Crystal, Symmetry, Method, Result
IrSi3As3, Cmc21, DFT-r2SCAN, volume 19 Å³/atom
Sc3MoO6, R-3, "HSE06, on the structure from r²SCAN+U, of the electrons alone, at long wavelengths", birefringence 0.011; refractive index 2.087
Sc3Mg2AlB12, P6/mmm, DFT-r2SCAN, shear modulus 140 GPa; Young's modulus 334 GPa
La3Mg, P4/mmm, isotropic Eliashberg theory in PBEsol, superconducting temperature by isotropic Eliashberg theory 7.3 K